Computed values

DFT (PBEsol) gives Cu-site Zn in 3R-CuO₂Rh (1 out of 7) an a of 3.079 Å, a c of 17.00 Å, an avg. dopant–NN distance (2 neighbors) of 1.922 Å and a relative change in volume per atom of 0.838 %. DFT (PBE) gives a neutral Sb-on-Bi antisite in a sheet of BiSbTe₃ (35 atoms/cell) an ionization energy of 5.19 eV. DFT (PBE) predicts that AsMg₆P₂Sb (space group C2/m) has a theoretical energy band gap of 0.00 eV. DFT (PBEsol) predicts that rhombohedral indium(III) oxide has a heat of formation of -1.61 eV atom⁻¹. Measurements on In2O3 (R-3c) find a formation enthalpy of -925.92 kJ/mol, or -1.9193 eV/atom (α, 298 K). DFT (PBEsol) gives CaF2-type cobalt disilicide(111) (6.1 Å thick layer) a nearest-neighbor distance averaged over all atoms of 2.277 Å, a geometric slab thickness excluding atomic radii of 4.422 Å and a separation of the closest pair of atoms of 2.269 Å. DFT (PBE) predicts that the (110) surface of chalcopyrite CuGaSe2 (space group I-42d) (6.0 Å film) has an E_vac − E_CBM of 4.55 eV. As measured, CuGaSe2 (I-42d) has an electron affinity of 4 eV. rSCAN predicts that C₂NbTi(11-20) (space group R-3m) (9.3 Å thick layer) (remark: doubtful: it includes the strain energy of another functional's geometry) has a surface energy γ of 3.61 J/m^2. r²SCAN+D3(BJ) gives a 2D slab of Mo₄S₅SeTe₂ (space group Cm) (2 ML) (remark: doubtful) an ionization energy of 4.40 eV.